V2CGe (R3m) / HSE12s / calculated Eg: 0.00 eV [lab value: V2CGe (MAX phase, P63/mmc): band gap 0 eV (a metal, no gap)]
GaNi2La2(0 1 0) slab (C2/c, no. 15), 8.2 Å film / r²SCAN / calculated Eg: 0.00 eV
Al2SiTe (I-42d, no. 122) / LDA / calculated Eg: 1.00 eV
ordered Ta1.5Nb0.5Mn, (110) thin film, about 9 Å thick ({110} on the underlying cubic axes), with Re for the outermost Mn / PBEsol / calculated Eg: 0.00 eV
ordered In0.25Al0.75As0.75Sb0.25(0 1 0) slab (Cm, no. 8), 8.3 Å film / PBEsol / calculated Eg: 0.99 eV
AlCu2AuMg4 (C2/m, no. 12) / r²SCAN / calculated Eg: 0.00 eV
Mn2SbVO6(0 1 0) slab (P2_1/c, no. 14), 5.4 Å film / r2SCAN+rVV10 (remark: not the ground state) / calculated Eg: 1.91 eV
CaPb2Te3, (010) film, about 10 Å thick, with Zn for the outermost Ca / WC (remark: doubtful: the gap is so narrow that the bands may be crossed or inverted) / calculated Eg: 0.07 eV